Relaxed structures from a DFT study of Co(tmeda)(C2H4)Cl adsorbed on Co(0001)

They can include metastable forms and reference structures, such as a clean host or a free molecule. Learned potentials proposed many of the starting structures, and made any amorphous part.

A slab (C8ClCo101H20N2, net moment 166.2 μB), relaxed in rev-vdW-DF2 with the first 50 atoms held:
132
Lattice="12.3913 0 0 -6.1956 10.7311 0 0 0 25" pbc="T T F"
Co 0 1.431 6
Co 2.478 1.431 6
Co 4.956 1.431 6
Co 7.435 1.431 6
Co 9.913 1.431 6
Co -1.239 3.577 6
Co 1.239 3.577 6
Co 3.717 3.577 6
Co 6.196 3.577 6
Co 8.674 3.577 6
Co -2.478 5.723 6
Co 0 5.723 6
Co 2.478 5.723 6
Co 4.957 5.723 6
Co 7.435 5.723 6
Co -3.717 7.87 6
Co -1.239 7.87 6
Co 1.239 7.87 6
Co 3.717 7.87 6
Co 6.196 7.87 6
Co -4.957 10.016 6
Co -2.478 10.016 6
Co 0 10.016 6
Co 2.478 10.016 6
Co 4.957 10.016 6
Co 1.239 0.715 8.001
Co 3.717 0.715 8.001
Co 6.196 0.715 8.001
Co 8.674 0.715 8.001
Co 11.152 0.715 8.001
Co 0 2.862 8.001
Co 2.478 2.862 8.001
Co 4.957 2.862 8.001
Co 7.435 2.862 8.001
Co 9.913 2.862 8.001
Co -1.239 5.008 8.001
Co 1.239 5.008 8.001
Co 3.717 5.008 8.001
Co 6.196 5.008 8.001
Co 8.674 5.008 8.001
Co -2.478 7.154 8.001
Co 0 7.154 8.001
Co 2.478 7.154 8.001
Co 4.957 7.154 8.001
Co 7.435 7.154 8.001
Co -3.717 9.3 8.001
Co -1.239 9.3 8.001
Co 1.239 9.3 8.001
Co 3.717 9.3 8.001
Co 6.196 9.3 8.001
Co 2.47 1.425 10.035
Co 4.952 1.435 10.039
Co 7.429 1.438 10.031
Co 9.921 1.427 10.043
Co -1.24 3.577 10.036
Co 1.237 3.572 10.038
Co 3.714 3.574 10.044
Co 6.192 3.577 10.043
Co 8.676 3.575 10.037
Co 0.002 5.724 10.039
Co 2.481 5.718 10.038
Co 4.955 5.725 10.036
Co 7.431 5.724 10.025
Co 1.234 7.863 10.032
Co 3.718 7.876 10.033
Co -2.474 10.01 10.027
Co -0.01 10.017 10.037
Co 2.475 10.02 10.02
Co -0.007 1.427 10.055
Co -2.477 5.737 10.055
Co -3.709 7.864 10.067
Co -1.24 7.867 10.069
Co 6.209 7.887 10.072
Co -4.976 10.004 10.057
Co 4.968 10.012 10.062
Co 8.636 0.754 11.947
Co 1.245 9.317 11.942
Co 1.25 0.722 11.985
Co 3.715 0.721 11.962
Co 6.189 0.733 11.97
Co 11.156 0.724 12.024
Co 0.001 2.859 11.981
Co 2.475 2.854 11.985
Co 4.952 2.864 11.991
Co 7.43 2.877 11.986
Co 9.911 2.861 11.979
Co -1.242 4.975 11.967
Co 1.25 4.987 11.974
Co 3.715 4.995 11.986
Co 6.194 4.999 11.977
Co 8.669 4.995 11.966
Co 0.053 7.118 12.001
Co 2.49 7.139 11.954
Co 4.957 7.117 11.961
Co 7.443 7.114 12.028
Co -3.741 9.337 11.993
Co -1.236 9.335 12.011
Co 3.664 9.317 11.974
Co -2.498 7.156 12.071
Co 6.175 9.267 12.226
C 4.71 9.954 13.646
H 3.61 9.656 13.777
Cl -1.014 7.861 13.879
Co -4.687 8.501 13.95
H 11.035 0.232 14.095
C 5.603 8.89 14.133
H 5.072 7.942 14.299
H 3.284 0.669 14.537
H 8.725 5.388 14.504
H 6.346 5.633 14.747
H -1.806 10.037 14.851
H 6.198 9.164 15.033
H -2.541 6.47 15.346
C -2.605 10.648 15.28
H 1.051 0.653 15.352
C 8.883 5.965 15.428
N 7.783 6.94 15.584
N -3.77 9.807 15.63
C 6.532 6.16 15.695
H 5.684 6.821 15.909
H 3.969 0.442 16.18
C -4.796 10.728 16.163
H 8.897 5.268 16.289
H -2.413 8.377 16.325
H 6.614 5.415 16.51
H -5.655 10.184 16.576
C -3.368 8.815 16.651
C -4.412 7.726 16.825
H 1.829 0.623 16.969
H 7.009 8.166 17.101
H -3.185 9.314 17.626
H 8.275 7.057 17.659

A slab (C8ClCo101H20N2, net moment 166.1 μB), relaxed in rev-vdW-DF2 with the first 50 atoms held:
132
Lattice="12.3913 0 0 -6.1956 10.7311 0 0 0 25" pbc="T T F"
Co 0 1.431 6
Co 2.478 1.431 6
Co 4.956 1.431 6
Co 7.435 1.431 6
Co 9.913 1.431 6
Co -1.239 3.577 6
Co 1.239 3.577 6
Co 3.717 3.577 6
Co 6.196 3.577 6
Co 8.674 3.577 6
Co -2.478 5.723 6
Co 0 5.723 6
Co 2.478 5.723 6
Co 4.957 5.723 6
Co 7.435 5.723 6
Co -3.717 7.87 6
Co -1.239 7.87 6
Co 1.239 7.87 6
Co 3.717 7.87 6
Co 6.196 7.87 6
Co -4.957 10.016 6
Co -2.478 10.016 6
Co 0 10.016 6
Co 2.478 10.016 6
Co 4.957 10.016 6
Co 1.239 0.715 8.001
Co 3.717 0.715 8.001
Co 6.196 0.715 8.001
Co 8.674 0.715 8.001
Co 11.152 0.715 8.001
Co 0 2.862 8.001
Co 2.478 2.862 8.001
Co 4.957 2.862 8.001
Co 7.435 2.862 8.001
Co 9.913 2.862 8.001
Co -1.239 5.008 8.001
Co 1.239 5.008 8.001
Co 3.717 5.008 8.001
Co 6.196 5.008 8.001
Co 8.674 5.008 8.001
Co -2.478 7.154 8.001
Co 0 7.154 8.001
Co 2.478 7.154 8.001
Co 4.957 7.154 8.001
Co 7.435 7.154 8.001
Co -3.717 9.3 8.001
Co -1.239 9.3 8.001
Co 1.239 9.3 8.001
Co 3.717 9.3 8.001
Co 6.196 9.3 8.001
Co 0.002 1.433 10.019
Co 2.485 1.438 10.034
Co 4.955 1.435 10.044
Co 7.429 1.433 10.04
Co 9.904 1.431 10.029
Co -1.238 3.573 10.033
Co 6.185 3.58 10.037
Co 8.668 3.578 10.036
Co -2.478 5.722 10.036
Co 7.431 5.722 10.035
Co -3.714 7.868 10.038
Co -1.237 7.865 10.042
Co 1.231 7.875 10.012
Co -4.956 10.005 10.025
Co -2.475 10.017 10.039
Co -0.003 10.023 10.038
Co 2.485 10.013 10.039
Co 4.958 10.011 10.048
Co 1.239 3.586 10.063
Co 3.704 3.583 10.054
Co 0.025 5.713 10.073
Co 2.47 5.715 10.083
Co 4.94 5.737 10.053
Co 3.724 7.867 10.052
Co 6.189 7.868 10.063
Co 1.251 0.683 11.927
Co 11.134 0.738 11.943
Co 3.724 0.714 11.977
Co 6.189 0.723 11.99
Co 8.66 0.733 11.974
Co -0.032 2.826 11.983
Co 2.482 2.847 12.019
Co 4.952 2.865 11.978
Co 7.422 2.868 11.984
Co 9.889 2.869 11.966
Co -1.271 5.023 11.955
Co 3.741 5.01 12.049
Co 6.198 5.004 11.967
Co 8.668 5.005 11.98
Co 7.458 7.135 11.965
Co -2.473 7.154 11.984
Co -0.001 7.164 11.984
Co 2.426 7.202 11.981
Co -3.691 9.292 11.973
Co -1.235 9.299 11.985
Co 1.227 9.318 11.961
Co 3.703 9.331 12.014
Co 6.237 9.317 11.998
Co 4.931 7.15 12.062
Co 1.232 4.995 12.241
C 1.044 3.328 13.655
H 0.125 2.665 13.81
Co 2.609 6.082 13.935
Cl 5.114 8.726 13.885
H 1.94 2.773 14.02
C 0.883 4.679 14.186
H -0.146 4.978 14.417
H 5.666 4.68 14.506
H 1.798 9.28 14.581
H -0.114 7.791 14.757
H 5.801 6.423 14.863
H 1.545 4.928 15.046
H 3.826 3.416 15.252
C 5.482 5.456 15.265
C 2.18 8.863 15.525
H 3.267 8.968 15.521
N 4.039 5.485 15.594
N 1.781 7.444 15.629
C 0.306 7.426 15.707
H -0.059 6.41 15.895
C 3.697 4.129 16.078
H 6.075 5.217 16.171
H 2.66 4.076 16.435
H 4.388 7.394 16.374
H 1.756 9.439 16.372
H -0.045 8.083 16.526
C 3.824 6.495 16.661
C 2.357 6.839 16.848
H 4.368 3.839 16.91
H 1.777 5.934 17.085
H 4.25 6.131 17.618
H 2.246 7.524 17.715

A slab (C8ClCo101H20N2, net moment 166.2 μB), relaxed in rev-vdW-DF2 with the first 50 atoms held:
132
Lattice="12.3913 0 0 -6.1956 10.7311 0 0 0 25" pbc="T T F"
Co 0 1.431 6
Co 2.478 1.431 6
Co 4.956 1.431 6
Co 7.435 1.431 6
Co 9.913 1.431 6
Co -1.239 3.577 6
Co 1.239 3.577 6
Co 3.717 3.577 6
Co 6.196 3.577 6
Co 8.674 3.577 6
Co -2.478 5.723 6
Co 0 5.723 6
Co 2.478 5.723 6
Co 4.957 5.723 6
Co 7.435 5.723 6
Co -3.717 7.87 6
Co -1.239 7.87 6
Co 1.239 7.87 6
Co 3.717 7.87 6
Co 6.196 7.87 6
Co -4.957 10.016 6
Co -2.478 10.016 6
Co 0 10.016 6
Co 2.478 10.016 6
Co 4.957 10.016 6
Co 1.239 0.715 8.001
Co 3.717 0.715 8.001
Co 6.196 0.715 8.001
Co 8.674 0.715 8.001
Co 11.152 0.715 8.001
Co 0 2.862 8.001
Co 2.478 2.862 8.001
Co 4.957 2.862 8.001
Co 7.435 2.862 8.001
Co 9.913 2.862 8.001
Co -1.239 5.008 8.001
Co 1.239 5.008 8.001
Co 3.717 5.008 8.001
Co 6.196 5.008 8.001
Co 8.674 5.008 8.001
Co -2.478 7.154 8.001
Co 0 7.154 8.001
Co 2.478 7.154 8.001
Co 4.957 7.154 8.001
Co 7.435 7.154 8.001
Co -3.717 9.3 8.001
Co -1.239 9.3 8.001
Co 1.239 9.3 8.001
Co 3.717 9.3 8.001
Co 6.196 9.3 8.001
Co 0.007 1.432 10.031
Co 2.479 1.433 10.044
Co 4.956 1.431 10.036
Co 7.438 1.425 10.033
Co 9.915 1.43 10.02
Co -1.235 3.583 10.037
Co 1.244 3.577 10.04
Co 3.715 3.581 10.043
Co 6.189 3.577 10.037
Co 8.669 3.585 10.031
Co -0.009 5.721 10.025
Co 2.476 5.734 10.035
Co 4.952 5.727 10.038
Co 7.433 5.72 10.039
Co 6.194 7.87 10.036
Co -4.96 10.014 10.037
Co -2.477 10.017 10.027
Co 4.947 10.01 10.043
Co -2.483 5.725 10.069
Co -3.708 7.861 10.054
Co -1.251 7.866 10.067
Co 1.235 7.891 10.056
Co 3.714 7.877 10.054
Co 0.007 9.995 10.073
Co 2.467 10.007 10.064
Co 11.199 0.73 11.947
Co 9.92 2.847 11.941
Co 1.25 0.711 11.986
Co 3.709 0.719 11.978
Co 6.162 0.733 11.959
Co 8.71 0.751 11.978
Co 0.015 2.858 11.969
Co 2.481 2.863 11.991
Co 4.944 2.87 11.986
Co 7.414 2.857 11.955
Co -1.215 4.988 12.008
Co 1.242 5.006 11.962
Co 3.709 5.015 11.984
Co 6.17 5.007 11.974
Co 8.615 4.978 12.003
Co 2.472 7.142 11.986
Co 0.038 7.153 11.991
Co 4.95 7.153 11.98
Co 7.405 7.172 11.965
Co -3.727 9.309 11.967
Co -1.275 9.311 12.034
Co 3.72 9.293 12.021
Co 6.194 9.302 11.977
Co -2.469 7.168 12.071
Co 1.219 9.334 12.234
C 2.553 10.25 13.649
H 9.029 0.621 13.786
Cl -2.603 5.53 13.88
Co -0.194 8.368 13.954
H 3.376 9.637 14.08
C 1.2 9.984 14.161
H 6.831 0.176 14.343
H 1.414 5.361 14.515
H -3.39 9.045 14.534
H 4.214 0.246 14.789
H -0.32 5.095 14.839
H 1.169 9.321 15.052
C 0.614 5.472 15.264
H 2.536 7.293 15.338
H -3.019 7.523 15.366
C -2.969 8.612 15.454
N 0.481 6.899 15.625
N -1.571 9.071 15.608
C -1.617 10.543 15.732
H 5.577 0.21 15.948
H 0.882 4.873 16.158
C 1.798 7.314 16.154
H -1.433 6.444 16.331
H -3.574 8.944 16.32
H 3.896 0.109 16.552
H 1.765 8.326 16.578
C -0.572 7.045 16.655
C -0.984 8.495 16.841
H 2.128 6.618 16.95
H -0.113 9.109 17.116
H -0.226 6.63 17.624
H -1.704 8.571 17.68

A slab (C8ClCo101H20N2, net moment 166 μB), relaxed in rev-vdW-DF2 with the first 50 atoms held:
132
Lattice="12.3913 0 0 -6.1956 10.7311 0 0 0 25" pbc="T T F"
Co 0 1.431 6
Co 2.478 1.431 6
Co 4.956 1.431 6
Co 7.435 1.431 6
Co 9.913 1.431 6
Co -1.239 3.577 6
Co 1.239 3.577 6
Co 3.717 3.577 6
Co 6.196 3.577 6
Co 8.674 3.577 6
Co -2.478 5.723 6
Co 0 5.723 6
Co 2.478 5.723 6
Co 4.957 5.723 6
Co 7.435 5.723 6
Co -3.717 7.87 6
Co -1.239 7.87 6
Co 1.239 7.87 6
Co 3.717 7.87 6
Co 6.196 7.87 6
Co -4.957 10.016 6
Co -2.478 10.016 6
Co 0 10.016 6
Co 2.478 10.016 6
Co 4.957 10.016 6
Co 1.239 0.715 8.001
Co 3.717 0.715 8.001
Co 6.196 0.715 8.001
Co 8.674 0.715 8.001
Co 11.152 0.715 8.001
Co 0 2.862 8.001
Co 2.478 2.862 8.001
Co 4.957 2.862 8.001
Co 7.435 2.862 8.001
Co 9.913 2.862 8.001
Co -1.239 5.008 8.001
Co 1.239 5.008 8.001
Co 3.717 5.008 8.001
Co 6.196 5.008 8.001
Co 8.674 5.008 8.001
Co -2.478 7.154 8.001
Co 0 7.154 8.001
Co 2.478 7.154 8.001
Co 4.957 7.154 8.001
Co 7.435 7.154 8.001
Co -3.717 9.3 8.001
Co -1.239 9.3 8.001
Co 1.239 9.3 8.001
Co 3.717 9.3 8.001
Co 6.196 9.3 8.001
Co 4.949 1.434 10.047
Co 7.429 1.433 10.041
Co 9.911 1.432 10.036
Co -1.232 3.576 10.038
Co 1.236 3.575 10.038
Co 3.717 3.573 10.033
Co 6.191 3.578 10.043
Co 8.667 3.58 10.034
Co -2.476 5.722 10.036
Co 0.001 5.727 10.039
Co 2.481 5.723 10.037
Co 4.955 5.73 10.044
Co 7.43 5.723 10.039
Co -3.722 7.869 10.024
Co -1.235 7.873 10.033
Co 1.24 7.874 10.04
Co -2.469 10.023 10.012
Co 0.004 10.021 10.04
Co 2.483 10.014 10.046
Co 0.009 1.425 10.068
Co 2.457 1.412 10.071
Co 3.724 7.875 10.061
Co 6.193 7.867 10.054
Co -4.965 10.02 10.068
Co 4.948 10.028 10.055
Co 3.726 0.706 11.983
Co 6.193 0.719 11.988
Co 8.66 0.725 11.97
Co 11.126 0.759 12.002
Co 0.01 2.901 12.008
Co 2.507 2.873 11.958
Co 4.958 2.864 11.987
Co 7.426 2.866 11.986
Co 9.877 2.893 11.953
Co -1.242 5.019 11.977
Co 1.24 5.015 11.971
Co 3.713 4.999 11.977
Co 6.203 5.006 11.978
Co 8.673 5.016 11.975
Co -2.46 7.15 11.968
Co 2.452 7.141 11.972
Co 4.948 7.117 12.03
Co -0.005 7.155 11.983
Co 7.479 7.155 11.984
Co -3.64 9.287 11.97
Co -1.223 9.298 11.975
Co 1.229 9.302 11.983
Co 3.687 9.311 12.021
Co 6.181 9.267 12.019
Co 1.238 0.704 12.177
C -0.046 1.581 13.633
H 11.365 1.118 13.942
H -0.08 2.687 13.889
Cl 4.908 8.515 13.943
Co -4.8 9.539 13.87
C 1.113 0.865 14.188
H -3.345 6.938 14.475
H 1.941 1.483 14.563
H 0.757 0.141 14.988
H 7.368 6.641 14.998
H -2.204 8.88 15.077
C -4.055 7.06 15.304
N -4.208 8.503 15.625
C -2.863 9.044 15.94
H -2.913 10.124 16.13
H -3.679 6.509 16.189
H 3.763 10.505 16.516
H 11.186 1.798 16.644
H 6.372 8.023 16.559
H 4.548 8.938 16.748
H -2.44 8.536 16.829
C 7.294 8.556 16.828
N 5.841 10.614 16.784
H 0.559 1.778 16.892
C 4.556 9.985 17.072
C -0.386 1.288 17.171
C -5.43 9.925 17.419
H -4.551 10.585 17.365
H 7.793 7.959 17.619
H 4.314 10.025 18.158
H -0.541 1.421 18.265
H -5.631 9.774 18.507

A slab (C8ClCo101H20N2, net moment 166.2 μB), relaxed in rev-vdW-DF2 with the first 50 atoms held:
132
Lattice="12.3913 0 0 -6.1956 10.7311 0 0 0 25" pbc="T T F"
Co 0 1.431 6
Co 2.478 1.431 6
Co 4.956 1.431 6
Co 7.435 1.431 6
Co 9.913 1.431 6
Co -1.239 3.577 6
Co 1.239 3.577 6
Co 3.717 3.577 6
Co 6.196 3.577 6
Co 8.674 3.577 6
Co -2.478 5.723 6
Co 0 5.723 6
Co 2.478 5.723 6
Co 4.957 5.723 6
Co 7.435 5.723 6
Co -3.717 7.87 6
Co -1.239 7.87 6
Co 1.239 7.87 6
Co 3.717 7.87 6
Co 6.196 7.87 6
Co -4.957 10.016 6
Co -2.478 10.016 6
Co 0 10.016 6
Co 2.478 10.016 6
Co 4.957 10.016 6
Co 1.239 0.715 8.001
Co 3.717 0.715 8.001
Co 6.196 0.715 8.001
Co 8.674 0.715 8.001
Co 11.152 0.715 8.001
Co 0 2.862 8.001
Co 2.478 2.862 8.001
Co 4.957 2.862 8.001
Co 7.435 2.862 8.001
Co 9.913 2.862 8.001
Co -1.239 5.008 8.001
Co 1.239 5.008 8.001
Co 3.717 5.008 8.001
Co 6.196 5.008 8.001
Co 8.674 5.008 8.001
Co -2.478 7.154 8.001
Co 0 7.154 8.001
Co 2.478 7.154 8.001
Co 4.957 7.154 8.001
Co 7.435 7.154 8.001
Co -3.717 9.3 8.001
Co -1.239 9.3 8.001
Co 1.239 9.3 8.001
Co 3.717 9.3 8.001
Co 6.196 9.3 8.001
Co 4.955 1.432 10.038
Co 9.896 1.433 10.018
Co -1.236 3.573 10.036
Co 6.191 3.57 10.042
Co 8.671 3.577 10.034
Co -0.003 5.725 10.032
Co 2.484 5.729 10.031
Co 4.95 5.713 10.035
Co 7.43 5.711 10.03
Co -3.702 7.86 10.047
Co 1.239 7.872 10.035
Co 6.19 7.855 9.989
Co -4.961 10.047 10.025
Co -2.473 10.018 10.021
Co 0.005 10.015 10.037
Co 0.01 1.429 10.072
Co 2.461 1.427 10.079
Co 7.442 1.424 10.056
Co 1.242 3.578 10.051
Co 3.708 3.566 10.05
Co -2.48 5.743 10.068
Co -1.258 7.858 10.065
Co 3.718 7.885 10.053
Co 2.491 10.016 10.08
Co 4.939 10.016 10.055
Co 7.414 7.129 11.924
Co 6.226 9.241 11.91
Co -3.72 9.328 11.919
Co 3.739 0.706 11.967
Co 6.19 0.717 11.983
Co 8.67 0.724 12.038
Co 11.13 0.775 11.97
Co 0 2.908 12.016
Co 2.486 2.862 12.025
Co 4.958 2.859 11.986
Co 7.432 2.861 11.984
Co 9.907 2.888 11.961
Co -1.238 5.019 11.969
Co 3.715 5.013 11.978
Co 6.185 4.994 11.98
Co 8.661 4.993 11.968
Co 1.243 5.056 11.957
Co 4.953 7.134 11.961
Co 0.001 7.156 11.971
Co 2.475 7.155 11.976
Co -1.236 9.313 11.959
Co 1.218 9.29 11.975
Co 3.732 9.278 12.104
Co 1.204 0.707 12.214
Co -2.486 7.163 12.154
C 1.242 2.241 13.66
Co 5.728 10.315 13.826
H 0.372 2.924 13.898
H -4.024 8.993 13.945
H 2.189 2.767 13.971
H 7.548 7.4 14.028
Cl 3.442 10.199 14.244
C 1.058 0.903 14.273
N -2.812 7.372 14.472
C -4.112 8.061 14.54
H -1.716 9.174 14.621
H 8.701 5.458 14.654
H 5.685 7.089 14.667
H 1.946 0.493 14.774
H -1.924 5.512 14.895
H -0.772 7.687 14.894
H 0.176 0.922 14.983
C -2.867 6.039 15.098
C -1.738 8.174 15.084
H 4.358 7.96 15.455
C 5.409 7.663 15.563
N 6.247 8.875 15.695
C -4.719 8.483 15.882
H -3.011 6.107 16.194
H -1.881 8.278 16.178
H -4.177 9.352 16.286
H 5.518 7.017 16.456
H 7.728 7.673 16.639
H 4.75 9.896 16.776
C 5.804 9.613 16.892
H -5.984 10.523 17.015
H 5.91 8.993 17.804
